{"compound": "MgInAl₂Si₂", "space_group": "No. 31", "method": "LDA", "bulk modulus [GPa]": 68}
{"compound": "LaTe₃", "system": "Se replacing Te (Se_{Te}) (4-fold site) in a sheet, sublattice concentration 1/24", "method": "GGA-PBEsol", "remark": "doubtful: the cells may differ in a second way, such as a distortion that only some of them made, so their differences needn't come from the stated change", "density of states within about 0.4 eV of the Fermi level [states/eV per atom]": 0.578}
{"compound": "CdAg₅In₂", "space_group": "No. 139", "method": "vdW-DF-C09", "theoretical band gap [eV]": 0.0}
{"compound": "RbKBa₆", "space_group": "No. 187", "method": "LDA", "energy of formation [eV per atom]": 0.1}
{"compound": "RuCoSi2", "space_group": "P4/mmm", "system": "(110) surface, 8.1 Å film", "method": "GGA-PBEsol", "density of states within about 0.2 eV of the Fermi level [states/eV per atom]": 0.391}
{"compound": "MgZnO₂", "space_group": "No. 156", "system": "neutral Mg vacancy (V_{Mg}), in-plane strain: +2% biaxial, plane: (0001), cell size: 36 atoms, μi = μi(pure element)", "method": "GGA-PBEsol", "defect formation energy [eV]": 8.5}
{"compound": "(112̄0) GaAlN₂ surface", "space_group": "No. 160", "system": "6.3-Å-thick slab", "method": "PET-MAD-S 1.6 (machine-learned potential)", "surface energy [J/m²]": 2.2}
{"compound": "(112̄0) PbAs₂O₆ surface", "space_group": "No. 162", "system": "7.5-Å-thick slab", "method": "GGA-PBEsol", "ionization potential [eV]": 7.2}
{"compound": "BAs", "space_group": "No. 194", "system": "2D sheet, layer count 2", "method": "HSE03", "ionization potential [eV]": 5.2}
{"compound": "AgCoNiAl3", "space_group": "P3m1", "system": "(11-20) surface, 4.2 Å film", "method": "PET-OMat-S (machine-learned potential)", "surface energy [J/m²]": 1.2}
{"compound": "SiC", "space_group": "Imm2", "system": "B substituting for C, under +2.25% of biaxial strain in the (110) plane, 1 in 16", "method": "PBE+D3", "remark": "doubtful: it includes the strain energy of another functional's geometry", "substitution energy [eV]": 1.9}
{"compound": "vacancy-ordered double perovskite Cs2WCl6", "space_group": "Fm-3m", "system": "(110) surface, 7.2 Å film", "method": "vdW-DF-C09", "remark": "doubtful: it includes the strain energy of another functional's geometry", "surface energy [J/m²]": 0.3}